rhombohedral PtB2 (R-3m) by time-dependent LDA -> position of the main maximum of −Im(1/ε) in TD-DFT 24.6 eV
tetragonal GdLiCl4 (I4_1/a) by time-dependent LDA -> position of the main maximum of −Im(1/ε) in TD-DFT 20.6 eV
orthorhombic Re3B (Cmcm) by time-dependent LDA -> position of the main maximum of −Im(1/ε) in TD-DFT 28.9 eV
hexagonal OsMoB4 (P-6m2) by time-dependent LDA -> position of the main maximum of −Im(1/ε) in TD-DFT 26.6 eV